DFT results

compound & space group & case & theory & remark & result \\
\hline
beta-trisilicon tetranitride & - & H$_\text{i}$–H$_\text{i}$ complex, charge -1, spin 1/2, about Cs symmetry, nucleus: H with 1 H at 0.74 Å, part of the defect, 2.84 Å from the atom with the most spin, mean of 2 alike & hybrid DFT (HSE06) & this charge is never the stable one & isotropic ¹H hyperfine coupling a -0.31 MHz; axial ¹H hyperfine coupling b (A∥ = a + 2b) 2.08 MHz; net spin on the atom (in its Voronoi cell) 0.000 electrons \\
w-aluminium nitride & - & V$_\text{N}$–H$_\text{i}$ complex, charge -1, spin 1/2, about C1 symmetry, nucleus: H with 2 Al at 1.64 to 1.65 Å, part of the defect, 3.28 Å from the atom with the most spin & DD-PBE0 on HSE06 geometries & - & isotropic ¹H hyperfine coupling a -3.63 MHz; axial ¹H hyperfine coupling b (A∥ = a + 2b) -2.94 MHz; net spin on the atom (in its Voronoi cell) 0.036 electrons \\
α-quartz silicon(IV) oxide & P3$_2$21 & H$_\text{i}$–O$_\text{i}$ complex, charge 0, spin 1/2, about C1 symmetry, nucleus: H with 1 O at 0.98 Å, part of the defect, 0.98 Å from the atom with the most spin & PBEsol on HSE06 geometries & - & isotropic ¹H hyperfine coupling a -39.4 MHz; axial ¹H hyperfine coupling b (A∥ = a + 2b) 31.0 MHz; net spin on the atom (in its Voronoi cell) 0.015 electrons \\
monoclinic hafnium(IV) oxide & P2$_1$/c & H$_\text{i}$–H$_\text{i}$ complex, charge +1, spin 1/2, about C1 symmetry, nucleus: H with 1 O at 0.98 Å and 1 Hf at 2.37 Å, part of the defect, 2.37 Å from the atom with the most spin & r2SCAN on HSE06 geometries & this charge is never the stable one & isotropic ¹H hyperfine coupling a 7.30 MHz; axial ¹H hyperfine coupling b (A∥ = a + 2b) 1.87 MHz; net spin on the atom (in its Voronoi cell) 0.011 electrons \\
corundum (aluminum(III) oxide) & - & F$_\text{O}$–H$_\text{i}$ complex, charge -1, spin 1/2, about C1 symmetry, nucleus: H with 1 Al at 1.58 Å, part of the defect, 2.17 Å from the atom with the most spin & PBEsol on HSE06 geometries & this charge is never the stable one & isotropic ¹H hyperfine coupling a 72.9 MHz; axial ¹H hyperfine coupling b (A∥ = a + 2b) 12.0 MHz; net spin on the atom (in its Voronoi cell) 0.137 electrons \\
monoclinic ZrO2 & P21/c & interstitial H, charge 0, spin 1/2, about C1 symmetry, nucleus: H with 1 O at 0.98 Å and 1 Zr at 2.36 Å, part of the defect, 2.36 Å from the atom with the most spin & PBEsol on HSE06 geometries & this charge is never the stable one & isotropic ¹H hyperfine coupling a 5.68 MHz; axial ¹H hyperfine coupling b (A∥ = a + 2b) 1.84 MHz; net spin on the atom (in its Voronoi cell) 0.011 electrons \\
hexagonal lanthanum sesquioxide & - & V$_\text{O}$–H$_\text{i}$ complex, charge -2, spin 3/2, on the O site with 4 La at a mean 2.39 Å, about C3v symmetry, nucleus: H with 4 La at 2.33 to 2.44 Å, part of the defect, 3.63 Å from the atom with the most spin & hybrid DFT (HSE06) & the ground state is unsure & isotropic ¹H hyperfine coupling a -6.15 MHz; axial ¹H hyperfine coupling b (A∥ = a + 2b) 1.87 MHz; net spin on the atom (in its Voronoi cell) 0.320 electrons; net s spin on the atom (in its PAW sphere) -0.005 electrons; net p spin on the atom (in its PAW sphere) 0.002 electrons \\
hafnium zirconate & Pc & H$_\text{i}$–H$_\text{i}$ complex, polar orthorhombic phase, Hf and Zr in alternate (001) planes, charge -1, spin 1/2, about C1 symmetry, nucleus: H with 1 H at 0.82 Å, 1 Hf at 2.18 Å and 2 Zr at 2.22 to 2.48 Å, part of the defect, 2.63 Å from the atom with the most spin & r2SCAN on HSE06 geometries & this charge is never the stable one & isotropic ¹H hyperfine coupling a 89.0 MHz; axial ¹H hyperfine coupling b (A∥ = a + 2b) 10.2 MHz; net spin on the atom (in its Voronoi cell) 0.134 electrons \\